We ran r2SCAN+rVV10 shifted to the HSE06 gap on BiLa3Te3 (R-3, no. 148) and found that its calculated optical absorption onset relative to E_g is 0.09 eV, its threshold energy for direct absorption of 10 per micrometer is 1.38 eV, its linear absorption coefficient (direct transitions, 589 nm) is 16 per μm and its ideal solar cell efficiency η (thickness L = 0.5 μm, direct absorption) is 25.9 %.
When Nb2MoMn (Fm-3m) is calculated with DFT-r2SCAN, the ε_1 at 633 nm is 8.5 and the imaginary part of the dielectric function at 633 nm is 28.